First-principles data

| Crystal | Symmetry | System | Functional | Ionization potential [eV] |
|---|---|---|---|---|
| Pb2SSe | P4/mmm | (110) surface, 6.0 Å film | HSE06@PBE | 4.6 |
| Pb4SnSe4Te | R3m | (11-20) surface, 4.3 Å film | HSE | 5.0 |